First-principles data

Formula & Space group & Theory & Result & experiment \\
\hline
Er6MnBi2 & P-62m & r2SCAN+rVV10 & net non-4f magnetic moment 0.97 μB per formula unit; magnetic polarization J with 4f moments omitted 0.046 T; percentage spin polarisation at E$_F$ without 4f moments -17 & - \\
NaPuSn2Cl8 & P-1 & HSE06 & calculated smallest direct band-gap energy E$_g$,dir 3.32 eV & - \\
Sr2ScRhO5 & Cmc21 & r2SCAN & valence-band separation E$_{v1}$ − E$_{v2}$ 0.00 eV & - \\
Y$_2$Pt$_4$GaAl$_3$ & P$\bar{4}$m2, #115 & r2SCAN & g(E$_F$) 0.50 per eV per atom & - \\
CuZrTiS$_4$ & Imma, #74 & r2SCAN & DOS-weighted average of E − E$_F$ over occupied S 3p states -4.18 eV & - \\
Tl3Bi3PaSe8 & R-3m & r2SCAN+rVV10 & avg. Bader charge (Tl) 0.57 e; avg. Bader charge (Bi) 1.16 e; avg. Bader charge (Pa) 2.08 e; avg. Bader charge (Se) -0.91 e & - \\
Sr$_2$EuCu$_2$GaO$_7$ & Ima2, #46 & HSE06 & calculated smallest direct band-gap energy E$_g$,dir 2.61 eV & - \\
MgZr$_3$Ir$_4$ & R$\bar{3}$m, #166 & r2SCAN & g(E$_F$) 0.76 per eV per atom & - \\
Cs$_2$Zn(N$_3$)$_4$ & Pca2$_1$, #29 & r2SCAN & average volume of cesium atoms by Bader partitioning 36.9 Å^3; average volume of zinc atoms by Bader partitioning 11.3 Å^3; average volume of nitrogen atoms by Bader partitioning 15.6 Å^3 & - \\
PtSc6I10 & P-1 & r2SCAN+rVV10 & NN Pt–Sc separation 2.56 Å; NN Sc–I separation 2.87 Å & - \\
Li$_2$LaBiSe$_4$ & P2/m, #10 & r2SCAN+rVV10 & energy above the convex hull 25 meV per atom; cohesive energy of the solid 3.99 eV per atom; mass density 5.69 g/cm³; SOC-corrected formation energy -1.353 eV per atom & - \\
monoclinic WO$_3$ & P2$_1$/c, #14 & GW (G₀W₀@r2SCAN) & calculated bandgap 3.12 eV & band gap 2.8 eV (approximate) \\
Sr$_3$ZnIn & Cmcm, #63 & r2SCAN & abs. cross section per particle volume (small sphere in water, 400–700 nm) 40 μm²/μm³; abs. cross section per particle volume (small sphere in water, 700–1350 nm) 6.6 μm²/μm³ & - \\
Sc$_3$PtGaAl$_2$Ge$_2$ & Amm2, #38 & r2SCAN & magnitude of the Al quadrupole coupling constant 6.92 MHz; highest NQR transition frequency for Al 1.98 MHz; principal EFG component V$_{zz}$ at the Ge site -7.77 ×10²¹ V/m²; Ge quadrupolar asymmetry parameter η$_Q$ 0.51; magnitude of the Ge quadrupole coupling constant 36.8 MHz; highest NQR transition frequency for Ge 6.00 MHz & - \\
K$_3$Bi$_3$SnS$_8$ & R$\bar{3}$m, #166 & r2SCAN+rVV10 & barycentre of the filled part of the Sn 5s band referenced to the valence band edge E$_v$ -7.58 eV; number of electrons in occupied 5p states per Sn atom 2.0; number of electrons in occupied 3p states per S atom 4.8; barycentre of the filled part of the S 3p band referenced to the valence band edge E$_v$ -1.88 eV & - \\
LaY$_3$Pt$_2$ & Pmc2$_1$, #26 & r2SCAN & average volume of lanthanum atoms by Bader partitioning 25.1 Å^3; average volume of yttrium atoms by Bader partitioning 17.8 Å^3; average volume of platinum atoms by Bader partitioning 39.0 Å^3 & - \\
Mg$_3$Zn$_2$Ga$_9$ & Immm, #71 & r2SCAN & (ρλ)_max (worst transport axis) 15.5 ×10⁻¹⁶ Ω m² & - \\
SrZrGe$_2$O$_7$ & C2, #5 & r2SCAN & number of electrons in occupied 2p states per O atom 5.0; barycentre of the filled part of the O 2p band referenced to the valence band edge E$_v$ -1.93 eV & - \\
RbKSnBr$_4$ & I4mm, #107 & r2SCAN+rVV10 & DOS effective mass m$_d$* of the conduction band 0.86 m_e; N$_c$ at 300 K 2e+19 per cm³; energy difference between the first and second conduction bands 0.00 eV; hole effective mass m$_p$* 0.16 m_e; hole DOS effective mass 0.62 m_e; effective valence band density of states (300 K) 1.2e+19 per cm³ & - \\
C$_{12}$H$_{10}$Cl$_2$HgN$_4$ & P$\bar{1}$, #2 & r2SCAN+rVV10 & DOS effective mass m$_d$* of the conduction band 5.2 m_e; N$_c$ at 300 K 3e+20 per cm³; energy difference between the first and second conduction bands 0.06 eV; hole effective mass m$_p$* 3.5 m_e; hole DOS effective mass 6.1 m_e; effective valence band density of states (300 K) 3.7e+20 per cm³ & - \\
La2Pd3PtIn2 & P3m1 & r2SCAN & imaginary part of the interband dielectric function at 3 eV 10; imaginary part of the interband dielectric function at 5 eV 8.0 & - \\
Y$_5$Ag & P4/mmm, #123 & r2SCAN & color coordinate L* 76; color coordinate a* -1; b* (CIELAB color) 1; chroma in the CIE L*a*b* colour space 2 & - \\
K2CoPt2S4 & C2/m & r2SCAN & principal EFG component V$_{zz}$ at the K site -1.54 ×10²¹ V/m²; K quadrupolar asymmetry parameter η$_Q$ 0.81; magnitude of the K quadrupole coupling constant 2.24 MHz; highest NQR transition frequency for K 1.24 MHz; principal EFG component V$_{zz}$ at the Co site 10.2 ×10²¹ V/m²; Co quadrupolar asymmetry parameter η$_Q$ 0.55 & - \\
Ca$_3$UO$_6$ & P2$_1$/c, #14 & r2SCAN with spin–orbit coupling & valence-band spin splitting 0.00 meV; valence-band spin-splitting coefficient α 0.00 eV Å; conduction band spin-splitting energy 0.00 meV; spin-splitting coefficient α for conduction electrons 0.00 eV Å & - \\